When rhombohedral AlF6Ga (R-3) is calculated with hybrid DFT (HSE06), the electronic permittivity is 2.03, the refractive index is 1.42, the birefringence is 0.004, the reflectance below the gap is 0.031 and the electronic polarisability is 5.41 Å³ per formula unit.

When monoclinic Au2F8Ni (P2_1/c) is calculated with hybrid DFT (HSE06), the electronic permittivity is 2.73, the refractive index is 1.65, the birefringence is 0.210, the reflectance below the gap is 0.060 and the electronic polarisability is 13.2 Å³ per formula unit.

We ran DFT (r2SCAN) on Pb3TiO6 (Cmc21) (remark: has imaginary modes) and found that its electronic permittivity is 5.80, its refractive index is 2.41, its birefringence is 0.009, its reflectance below the gap is 0.171, its electronic polarisability is 22.7 Å³ per formula unit and its highest polar longitudinal frequency is 827 cm-1.

When monoclinic AlCuTe2 (Pm) is calculated with r2SCAN and r2SCAN+rVV10, the electronic permittivity is 7.66, the ionic permittivity is 2.65, the refractive index is 2.77, the birefringence is 0.291, the reflectance below the gap is 0.220 and the electronic polarisability is 17.4 Å³ per formula unit. Experimentally, AlCuTe2 (chalcopyrite, I-42d) has a refractive index of 3.3.

When monoclinic As3Mg2PSn2 (C2) is calculated with hybrid DFT (HSE06), the electronic permittivity is 8.85, the refractive index is 2.98, the birefringence is 0.107, the reflectance below the gap is 0.247 and the electronic polarisability is 36.9 Å³ per formula unit.

We ran hybrid DFT (HSE06) on LiZnPO4·H2O (Pna21) and found that its electronic permittivity is 2.38, its refractive index is 1.54, its birefringence is 0.025, its reflectance below the gap is 0.046 and its electronic polarisability is 8.04 Å³ per formula unit.

When monoclinic BeGeNa2O4 (P2_1/c) is calculated with DFT (r2SCAN), the electronic permittivity is 2.70, the ionic permittivity is 4.29, the refractive index is 1.64, the birefringence is 0.014, the reflectance below the gap is 0.059 and the electronic polarisability is 7.85 Å³ per formula unit.

When hexagonal Ca2IN (P6_3/mmc) is calculated with DFT (r2SCAN), the electronic permittivity is 5.16, the ionic permittivity is 8.46, the refractive index is 2.27, the birefringence is 0.012, the reflectance below the gap is 0.151 and the electronic polarisability is 12.6 Å³ per formula unit.

We ran DFT (r2SCAN) on monoclinic Al2O9Y4 and found that its electronic permittivity is 3.43, its ionic permittivity is 10.3, its refractive index is 1.85, its birefringence is 0.031, its reflectance below the gap is 0.089 and its electronic polarisability is 21.8 Å³ per formula unit. Experiment gives Al2O9Y4 (phase not stated) a refractive index of 1.76 (sputtered film, middle of transparent range).

We ran r2SCAN+U and PBEsol+U on Bi12MnO20 (C2) and found that its electronic permittivity is 6.57, its ionic permittivity is 36.0, its refractive index is 2.56, its birefringence is 0.064, its reflectance below the gap is 0.192 and its electronic polarisability is 82.5 Å³ per formula unit.

We ran hybrid DFT (HSE06) on Y2CoPdO6 (P21/c) and found that its electronic permittivity is 6.27, its refractive index is 2.50, its birefringence is 0.079, its reflectance below the gap is 0.184 and its electronic polarisability is 17.4 Å³ per formula unit.

We ran DFT (r2SCAN) on orthorhombic CdCuO4V (Cmcm) and found that its electronic permittivity is 5.83, its ionic permittivity is 7.49, its refractive index is 2.41, its birefringence is 0.538, its reflectance below the gap is 0.172 and its electronic polarisability is 12.9 Å³ per formula unit.